Within r2SCAN with HSE06 band edges, Ta(Lu) in LuTaO₄ (lutetium tantalate) (No. 88) (remark: further charges may be stable) is found to have a number of singly occupied orbitals in the +2 charge state of 0.00, a number of singly occupied orbitals in the +1 charge state of 1 and a number of singly occupied orbitals in the 0 charge state of 2.